Computed values

Within rev-vdW-DF2, BuSH adsorbed on bare Ir(111) (0.98 intact molecules per nm²) is found to have a shortest interfacial S-Ir bond, adsorbate S to substrate Ir of 2.34 angstrom.